Simulation summary

Calculations on a Si dangling bond (backed by three Si) near the interface of HfO2 on Si(001) (0.6 Å into the Si from interface 1, the upper (001) face of Si against HfO2, total charge 0, reaction: among the atoms of Si• + HF, a step that breaks Si-Si, Hf-F and O-H and forms Si-F, Si-H and O-Hf) with RPBE (remark: one path at one site in one model; an end point may not be fully relaxed; the path dips below its end; not checked against measurements) yield a final-state energy, E_FS, with the bare neutral dangling bond and HF in the gas phase as the energy zero of -0.24 eV.
Calculations on a near-interface Ga dangling bond with three N back-bonds at SiO2 on both polar faces of Al0.25Ga0.75N (0.6 Å into the Al0.25Ga0.75N from interface 1, the metal face, (0001), of Al0.25Ga0.75N against SiO2, total charge 0, reaction: among the atoms of Ga• + HF, a step that breaks O-H and forms O-H) with LC-ωPBE (remark: one path at one site in one model; not checked against measurements) yield a final-state energy, E_FS, with the bare neutral dangling bond and HF in the gas phase as the energy zero of -0.60 eV and a total-energy change from separated reactants to separated products of 0.42 eV.
Calculations on a Si dangling bond back-bonded to three Si atoms near the Al2O3/Si(001) interface (0.9 Å into the Si from interface 1, the upper (001) face of Si against Al2O3, total charge 0, reaction: Si• + HF → Si-F + H) with LC-ωPBE (remark: one path at one site in one model; the released atom ends up bonded, not free; not checked against measurements) yield a final-state energy, E_FS, with the bare neutral dangling bond and HF in the gas phase as the energy zero of 0.02 eV and a total-energy change from separated reactants to separated products of 0.48 eV.
Calculations on a Ge dangling bond (backed by two O and one Ge) near the interface of GeO2 on Ge(001) (model 2) (1.1 Å into the amorphous GeO2 from interface 1, total charge 0, reaction: Ge• + HF → Ge-F + H) with RPBE (remark: one path at one site in one model; an end point may not be fully relaxed; not checked against measurements) yield a final-state energy, E_FS, with the bare neutral dangling bond and HF in the gas phase as the energy zero of 1.59 eV and a total-energy change from separated reactants to separated products of 1.37 eV.
Calculations on a Si dangling bond (backed by three N) near the interface of Si3N4 on the polar faces of Al0.25Ga0.75N (5.1 Å into the amorphous Si3N4 from interface 2, the N face, (000-1), of Al0.25Ga0.75N against Si3N4, total charge 0, reaction: Si• + HF → Si-F + H) with hybrid DFT (HSE06) (remark: one path at one site in one model; not checked against measurements) yield a final-state energy, E_FS, with the bare neutral dangling bond and HF in the gas phase as the energy zero of -0.33 eV and a total-energy change from separated reactants to separated products of -0.54 eV.
With HISS, we obtain for a Si dangling bond (backed by three Si, a centre of the Pb family) near the interface of SiO2 on (110) silicon (0.7 Å into the Si from interface 2, total charge 0, reaction: Si• + HF → Si-F + H) (remark: one path at one site in one model; the released atom ends up bonded, not free; an end point may not be fully relaxed; not checked against measurements) a final-state energy, E_FS, with the bare neutral dangling bond and HF in the gas phase as the energy zero of 0.19 eV and a total-energy change from separated reactants to separated products of 0.49 eV.
With DFT (r2SCAN), we obtain for an As_2O≡Ga• centre near the interface of Al2O3 on cation-terminated In0.5Ga0.5As(001) (0.5 Å into the In0.5Ga0.5As from interface 2, the lower cation-terminated (001) face of In0.5Ga0.5As against Al2O3, total charge 0, reaction: among the atoms of Ga• + HF, a step that breaks In-As, In-F, Al-O and O-H and forms Ga-F, In-H and Al-F) (remark: one path at one site in one model; the products have a lower arrangement; not checked against measurements) a final-state energy, E_FS, with the bare neutral dangling bond and HF in the gas phase as the energy zero of -0.20 eV.
Calculations on Si_3≡Si• near SiO2 on Si0.75Ge0.25(001) strained to the Si lattice (0.8 Å into the Si0.75Ge0.25 from interface 2, total charge 0, reaction: Si• + HF → Si-F + H) with RPBE (remark: one path at one site in one model; the released atom ends up bonded, not free; the products have a lower arrangement; not checked against measurements) yield a final-state energy, E_FS, with the bare neutral dangling bond and HF in the gas phase as the energy zero of 0.12 eV.
With LC-ωPBE, we obtain for an O_3≡Si• defect near the interface of SiO2 on the polar faces of 4H-SiC (4.6 Å into the amorphous SiO2 from interface 1, the Si face, (0001), of 4H-SiC against SiO2, total charge 0, reaction: Si• + HF → Si-F + H) (remark: one path at one site in one model; the released atom ends up bonded, not free; an end point may not be fully relaxed; not checked against measurements) a final-state energy, E_FS, with the bare neutral dangling bond and HF in the gas phase as the energy zero of -3.45 eV and a total-energy change from separated reactants to separated products of -1.01 eV.